Sn$_{3}$Ge (I-42d), temperature: 300, bands: hse06
functional: Boltzmann transport at a constant relaxation time (r2SCAN's bands fitted to HSE06's, with spin-orbit coupling)
thermopower of the undoped material at 300 K: -80 μV/K

Ni$_{3}$Hf$_{7}$S$_{14}$ (P-3), temperature: 300, bands: hse06
functional: Boltzmann transport at a constant relaxation time (r2SCAN's bands fitted to HSE06's, with spin-orbit coupling)
thermopower of the undoped material at 300 K: -334 μV/K

Cu2ZnGeTe4 (I-42m), temperature: 300, bands: hse06
functional: Boltzmann transport at a constant relaxation time (r2SCAN's bands fitted to HSE06's, with spin-orbit coupling)
thermopower of the undoped material at 300 K: -99 μV/K

Bi2SbS3 (P-3m1), temperature: 300, bands: hse06
functional: Boltzmann transport at a constant relaxation time (r2SCAN's bands fitted to HSE06's, with spin-orbit coupling)
thermopower of the undoped material at 300 K: 7 μV/K

BiCuTe2 (R3m), temperature: 300, bands: hse06
functional: Boltzmann transport at a constant relaxation time (r2SCAN's bands fitted to HSE06's, with spin-orbit coupling)
thermopower of the undoped material at 300 K: -66 μV/K

PbBiSbTe (R3m), temperature: 300, bands: hse06
functional: Boltzmann transport at a constant relaxation time (r2SCAN's bands fitted to HSE06's, with spin-orbit coupling)
thermopower of the undoped material at 300 K: 8 μV/K

RbInSn$_{3}$Ge$_{2}$ (Cmc2$_{1}$), temperature: 300, bands: hse06
functional: Boltzmann transport at a constant relaxation time (r2SCAN's bands fitted to HSE06's, with spin-orbit coupling)
thermopower of the undoped material at 300 K: -50 μV/K

TiMoTeSeS$_{2}$ (P-3m1), temperature: 300, bands: hse06
functional: Boltzmann transport at a constant relaxation time (r2SCAN's bands fitted to HSE06's, with spin-orbit coupling)
thermopower of the undoped material at 300 K: -130 μV/K